Task: estimate the r²SCAN+rVV10 result for the reaction PC4H11O3* + PC4H10O3* → P2C8H19O5* + H2O* at a full inhibitor layer of butylphosphonic acid (bound by BuPO3H2 → PC4H10O3* + ½ H2; 5.7 per nm²) on clean (0001) surface of ruthenium (in-plane cell area 1.57 nm²) (remark: other bonds change too).
Answer: dTS(P–O) of the bond cleaved in the reaction 2.12 angstrom, lower bound on the imaginary frequency of the transition state 242 1/cm and zero-point energy correction to the activation energy -0.04 eV